Simulation summary

| crystal | system | theory | remark | adsorption energy before reaction (negative if bound) [eV] | reaction energy (from the separated reactants to the product) [eV] |
|---|---|---|---|---|---|
| clean Si(111)-2x2, adatom model | reaction H2S(g) → SH* + H* (dissociative adsorption; SH goes to the Si adatom and H to the Si rest atom) at an adatom and the nearest rest atom (bare Si and bare Si), 1.54 nm² cell | HSE06-D3(BJ)//r²SCAN+rVV10 | not checked against measurements | -0.48 | -2.43 |